First-principles data

When indium substituting for zirconium (In_Zr) in Na2ZrTeO6 [R-3] (substituted fraction x = 1/4) is calculated with MGGAC, the reflectivity R(λ = 589 nm) is 7.609 %, the 589 nm refractive index is 1.761, the extinction coefficient κ (λ = 589 nm) is 0.021, the 193 nm refractive index is 1.973 and the extinction coefficient κ (λ = 193 nm) is 0.761.
We ran PBEsol on HfTiRh6In4 [Amm2] and found that its reflectivity R(λ = 589 nm) is 49.89 %, its 589 nm refractive index is 3.883, its extinction coefficient κ (λ = 589 nm) is 2.675, its 193 nm refractive index is 1.727 and its extinction coefficient κ (λ = 193 nm) is 2.216.
When SrCaNi4F12 [C2/m] is calculated with DD-RSH-CAM, the reflectivity R(λ = 589 nm) is 1.963 %, the 589 nm refractive index is 1.326, the extinction coefficient κ (λ = 589 nm) is 0.000, the 193 nm refractive index is 1.348 and the extinction coefficient κ (λ = 193 nm) is 0.000.
When LiCu2AgCl4 [I-4] is calculated with PBEsol, the reflectivity R(λ = 589 nm) is 12.95 %, the 589 nm refractive index is 2.108, the extinction coefficient κ (λ = 589 nm) is 0.160, the 193 nm refractive index is 2.181 and the extinction coefficient κ (λ = 193 nm) is 0.809.
When Nb5Ru [Cmmm] is calculated with LDA, the reflectivity R(λ = 589 nm) is 69.14 %, the 589 nm refractive index is 3.054, the extinction coefficient κ (λ = 589 nm) is 4.811, the 193 nm refractive index is 0.914 and the extinction coefficient κ (λ = 193 nm) is 2.882.
When AuB [Fmmm] is calculated with MVS, the reflectivity R(λ = 589 nm) is 39.80 %, the 589 nm refractive index is 1.243, the extinction coefficient κ (λ = 589 nm) is 1.797, the 193 nm refractive index is 1.616 and the extinction coefficient κ (λ = 193 nm) is 1.827.
When La4Pt4MgIn [P4/m] is calculated with SCAN, the reflectivity R(λ = 589 nm) is 47.53 %, the 589 nm refractive index is 2.324, the extinction coefficient κ (λ = 589 nm) is 2.582, the 193 nm refractive index is 1.322 and the extinction coefficient κ (λ = 193 nm) is 2.139.
We ran LDA on Ta [Im-3m] and found that its reflectivity R(λ = 589 nm) is 52.08 %, its 589 nm refractive index is 1.724, its extinction coefficient κ (λ = 589 nm) is 2.640, its 193 nm refractive index is 1.079 and its extinction coefficient κ (λ = 193 nm) is 3.116. Measurements on it find a refractive index of 2.05 (at 579 nm).
When Rb2CuAuCl6 [I4/mmm] is calculated with r²SCAN (remark: doubtful: two programs disagree under PBEsol), the reflectivity R(λ = 589 nm) is 13.01 % and the extinction coefficient κ (λ = 589 nm) is 0.796.
When Sn2GeSi3C2 [Pm] is calculated with PBEsol, the reflectivity R(λ = 589 nm) is 45.42 %, the 589 nm refractive index is 4.349, the extinction coefficient κ (λ = 589 nm) is 1.805, the 193 nm refractive index is 1.038 and the extinction coefficient κ (λ = 193 nm) is 2.565.
We ran r²SCAN on Y2LuAlN [P4/mmm] and found that its reflectivity R(λ = 589 nm) is 54.64 %, its 589 nm refractive index is 3.535, its extinction coefficient κ (λ = 589 nm) is 3.257, its 193 nm refractive index is 1.200 and its extinction coefficient κ (λ = 193 nm) is 1.744.
When Mg4Zr4Pd3AuIn4 [P-43m] is calculated with r²SCAN, the reflectivity R(λ = 589 nm) is 44.12 %, the 589 nm refractive index is 2.571, the extinction coefficient κ (λ = 589 nm) is 2.377, the 193 nm refractive index is 1.427 and the extinction coefficient κ (λ = 193 nm) is 2.335.